{"formula": "Bi_3 on clean Ta-terminated θ-TaN(0001)", "case": "most stable configuration found, no reaction with the surface", "xc": "r2SCAN+rVV10", "remark": "this method missed its lab check; the program warned about an electronic state; the slab's magnetism may be an artefact", "−E_form per atom of the adsorbed cluster, relative to isolated adatoms (positive = stable) [eV]": -0.06, "detachment energy of one atom to an isolated adatom [eV]": 0.14, "binding energy per atom relative to free atoms (positive = bound) [eV]": 4.62}
{"formula": "InGaZnO4", "sg": "P2/m", "case": "interstitial H, with its cations ordered, in its lowest form at each charge", "xc": "DFT-r2SCAN", "remark": "not checked against measurements", "relaxation volume in charge state +1 with the Fermi level at the valence band maximum [Å^3]": 6.1, "relaxation volume at charge +1, Fermi level at the bottom of the conduction band [Å^3]": 9.3, "strain derivative of the defect formation energy, dE_f/dε, for biaxial tension in the (001) plane, q = +1, E_F at the VBM [meV/%]": 59, "first derivative of the defect formation energy with respect to tensile strain, [100] uniaxial stress, q = +1, Fermi level pinned at the top of the valence band [meV/%]": 0}
{"formula": "aqueous-phase Ge–O bond scission by HF + H₃O⁺ in the GeO₂ model cluster Ge(OH)₃-OGeH₃", "case": "associative mechanism, 3 additional explicit waters, preformed etchant complex at 1 mol/L", "xc": "ωB97M-V/C-PCM//B3LYP-D4", "remark": "this method missed its lab check", "complexation free energy at 25 °C (reactant complex minus separated reactants) [kJ mol⁻¹]": 25.9, "relative Gibbs free energy of TS1 (Ge-F bond forming and 2 H transfers, 25 °C, separated reactants set to zero) [kJ mol⁻¹]": 43.7, "ΔG(INT1, adduct) at 25 °C relative to separated reactants [kJ mol⁻¹]": 9.1, "ΔG(TS2, 2 H transfers) vs. separated reactants at 25 °C [kJ mol⁻¹]": 19.1, "second-intermediate free energy referenced to the free reactants (adduct, 25 °C) [kJ mol⁻¹]": 2.6, "free energy of the third transition state (Ge-O bond breaking) with respect to the isolated reactants at 25 °C [kJ mol⁻¹]": 34.0}
{"formula": "reaction Al(EtCp)Cl* → AlCl* + (EtCp)* on Al/Ni-terminated NiAl(110)", "xc": "rev-vdW-DF2", "remark": "this method missed its lab check; the saddle has no imaginary mode on a rigid slab", "transition-state energy relative to the adsorbed reactant [eV]": 0.49}
{"formula": "bare Mo(110)", "case": "ordered monolayer of the amine C4H11N (R-NH2 → RNH2*, R = butyl), 4.77 molecules per nm², 1 per cell", "xc": "BEEF-vdW on rev-vdW-DF2 geometries", "remark": "not checked against measurements", "reaction energy per molecule relative to the uncoated surface and gas-phase molecules (negative = favorable) [eV]": -0.92, "Φ_bare [eV]": 4.79}
{"formula": "Fe2P-type Pt₂Ge", "case": "cell and coordinates from the r²SCAN meta-GGA", "xc": "DFT-r2SCAN", "product of bulk resistivity and electron mean free path for current along a, with constant mean free path [×10⁻¹⁶ Ω m²]": 26.4, "ρ₀λ product along c (constant mean free path approximation) [×10⁻¹⁶ Ω m²]": 14.4, "constant-mean-free-path ρλ (harmonic mean over the three principal axes) [×10⁻¹⁶ Ω m²]": 20.7}
{"formula": "amorphous In-Ga-Zn oxide (In:Ga:Zn = 1:1:2)", "case": "In atom (with a share of the trapped electrons; neighbours O at 2.16, 2.19 and 2.20 Å; nearest metal Zn at 2.75 Å; 3.31 Å from the defect) at interstitial H (charge -1; as a hydroxyl; nearest metals Zn at 2.4 Å, Zn at 2.5 Å, Zn at 2.6 Å, In at 2.8 Å and Zn at 3.1 Å)", "xc": "DFT-r2SCAN", "remark": "a learned potential made the glass; it may ionize in a larger cell; metals trap two of the electrons, and in HSE06 such forms are almost never as stable as charge +1", "defect-induced increase in the s-electron population of the atom's sphere": 0.23}
{"formula": "bare Ru(0001) slab", "case": "C atom (in C4O4W; bonded to O and W; one of 2 alike) of the adsorbed product of the step W(CO)5* → W(CO)4* + CO* (earlier: W(CO)6 dissociates at its bond to CO), coverage = 0.99/nm2", "xc": "RPBE ΔSCF on r2SCAN+rVV10 geometries", "remark": "its lab check passed, but had no case like this; the product may have lower forms", "C 1s core-electron binding energy (CEBE) from E_F on a scale anchored to one measured line [eV]": 285.56}